Simulation summary

| formula | space group | case | functional | result | experiment |
|---|---|---|---|---|---|
| rhombohedral InF$_{3}$ (indium fluoride) | R$\bar{3}$c | -2% biaxial strain in the (0001) plane | PBE0@PBE | calculated band gap 7.18 eV | unstrained InF3 (R-3c): band gap 8.2 eV |
| Cs2SiH6 | Fm-3m | +2% uniaxial strain along [001] | HSE06 | volume 17.4 Å³ per atom | - |
| trigonal ordered Ga$_{0.5}$In$_{0.5}$CrO$_{4}$ | P$\bar{3}$m1 | - | HSE06 | calculated smallest direct gap 2.143 eV; hole mass (harmonic mean over directions) 1.582 m_e | - |
| monoclinic Y$_{2}$Zr$_{2}$O$_{7}$ (yttrium zirconate) | C2/m | - | PBEsol | volume 16.1 Å³ per atom | - |